Computed values

* I4/mmm TiAl3(101)/Fm-3m BaS(100) junction: r²SCAN+rVV10 (remark: this method failed a lab check: work of separation) work of interfacial separation 0.90 J/m2
* TiSi2–Si(111) interface, with As segregation: r2SCAN areal energy density of the interface 1.24 J/m2
* F-43m ZnTe(110) on top of P-4m2 InGaSb2(100) [zincblende (110)], fit 2: r²SCAN+rVV10 with HSE06 band edges (remark: not checked against measurements) hole barrier from ZnTe into InGaSb2 -0.84 eV, electron barrier from InGaSb2 into ZnTe 1.08 eV
* a-BO0.33N0.78–4H-SiC interface: r2SCAN (remark: a learned potential made the glass) insulator density 1.763 g/cm3, high-frequency dielectric constant of the insulator 2.884